Calculated properties

Formula & Space group & Case & Method & Result \\
\hline
Cd2HgS3 & I-4m2 & Cu substituting for Hg, 1 in 5 & PBEsol & lattice constant a 4.103 Å; lattice constant c 17.38 Å; mean distance from the doped site to its 4 nearest neighbours 2.280 Å; change in volume per atom -2.737 % \\
Li2CdSiGe2 & R3m & Pb substituting for Li (site 2 of 2), 1 in 8 & PBE & lattice constant a 4.460 Å; lattice constant c 21.30 Å; mean distance from the doped site to its 10 nearest neighbours 3.109 Å; change in volume per atom 5.518 % \\
ZnMnS$_2$ & P3m1 & $\mathrm{Cu_{Mn}}$ center (site 2 of 2), 25% Cu & PBE & lattice constant a 3.860 Å; lattice constant c 12.68 Å; mean distance from the doped site to its 4 nearest neighbours 2.327 Å; change in volume per atom -3.684 % \\
zinc blende SnC & F$\bar{4}$3m & - & PBEsol & lattice constant a 5.027 Å; density 6.834 g/cm³; mean distance to the nearest neighbour 2.177 Å; shortest distance between two atoms other than H 2.177 Å \\
beta-Si$_3$N$_4$ & - & $\mathrm{Ga_{Si}}$ center, 8.33% Ga & PBEsol & lattice constant a 7.682 Å; lattice constant c 2.929 Å; mean distance from the doped site to its 4 nearest neighbours 1.871 Å; change in volume per atom 2.194 % \\
ordered ZrPCl$_{0.5}$Br$_{0.5}$ & - & sheet, under -2% of biaxial strain in its plane & PBEsol & lattice constant a 3.722 Å; height between the outermost atoms 7.503 Å \\
orthorhombic La$_2$Ti$_2$O$_7$ & Cmc2$_1$ & $\mathrm{In_{Ti}}$ center (site 2 of 2), 1 in 8 & PBEsol & lattice constant a 3.917 Å; lattice constant b 25.53 Å; lattice constant c 5.544 Å; mean distance from the doped site to its 5 nearest neighbours 2.109 Å; change in volume per atom 1.324 % \\
D03 TaW$_3$ & - & - & PBEsol & lattice constant a 6.361 Å \\